Q: What does r2SCAN give for F6 Os1 Pb1 in R-3m?
A: The lowest optical phonon at the zone centre (negative if imaginary) is -825.9 cm⁻¹.